DFT results

r²SCAN predicts that HfSn3O8 in #10 has an incompressibility of 212 GPa.
r²SCAN predicts that the (111) surface of Sc4P3 in I-43d has a surface formation energy of 1.43 J/m^2.
r²SCAN predicts that a (100) slab of Sr2HfSiO6 in #225 (remark: from the mean of two faces 2.3 eV apart; about 0.9 eV more on a face of like energy) has an EA (semi-local DFT) of 0.06 eV and an E_vac − E_VBM (semilocal DFT) of 4.98 eV.
r²SCAN gives Sc3GeN3 in #8 (no spin) a calculated Eg of 0.00 eV.
TASK gives LaYCoAlO6 in #4 a calculated Eg^dir − Eg (TASK) of 0.00 eV.
r²SCAN gives Co7Ni3 in #38 an average volume per atom of 10.7 Å3/atom.
r²SCAN predicts that the (131) surface of B33 HfPt in Cmcm has an E_vac − EF of 3.81 eV.
r²SCAN gives RhBi in #129 a magnetic moment per atom of 0.00 μ_B/atom.
r²SCAN gives LiNi5Sn3 in P6322 (remark: the magnetic order is undecided) a magnetic moment per atom of 0.02 μ_B/atom.
r2SCAN+rVV10 predicts that a (111) slab of LiPt2Al in #225 has an E_vac − EF of 3.50 eV.
HSE06 predicts that In3W2Se7 in #174 has a calculated Eg^dir of 1.70 eV and a calculated fundamental gap including spin–orbit effects of 1.37 eV.
r2SCAN+rVV10 gives Li2SnF6 in P-31m a magnetic moment per atom of 0.00 μ_B/atom.